Computed values

compound & system & theory & energy difference ΔE with respect to the unstrained lattice [meV atom⁻¹] & average in-plane stress (tensile positive) [GPa] \\
\hline
A15 Nb₃Au & -2.4% (001) biaxial strain & SevenNet-l3i5 (machine-learned potential) & 19.02 & -7.226 \\